Calculated properties

Calculations on vacancy-mediated migration of Be in AuAl2 (Fm-3m) (on the Al sublattice, in a pair with one Al vacancy) with PBEsol on r²SCAN geometries (remark: the same calculation in r2SCAN missed its lab check) yield an Ea for diffusion at constant cv of 1.11 eV.
Calculations on vacancy-mediated migration of Sc in Ti2AlN (P63/mmc) (on the Al sublattice, in a pair with one Al vacancy) with r2SCAN (remark: this method missed its lab check; an upper bound) yield an Ea for diffusion at constant cv of 0.83 eV.